NiK2S2 [No. 71] was studied in r²SCAN+rVV10, where its magnetic moment equals 0.00 μ_B/atom. Within DFT-r2SCAN, GaInAu2S4 [No. 10] is found to have a magnetic moment of 0.00 μ_B/atom. Zr2CuTe4 [No. 227] was studied in DFT-r2SCAN, where its magnetic moment equals 0.00 μ_B/atom. Sc2Re3Si4 [P21/c] was studied in DFT-r2SCAN, where its magnetic moment equals 0.00 μ_B/atom.